{"formula": "zinc-blende SiGe", "sg": "F-43m, cubic", "case": "silicon–germanium divacancy (Vac(Si)–Vac(Ge)), an ordered alloy, charge -2, spin 1, about Cs symmetry", "xc": "DD-PBE0 on HSE06 geometries", "net spin magnetization summed over all Ge sites [electrons]": 1.20, "net spin magnetization summed over all Si sites [electrons]": 0.80}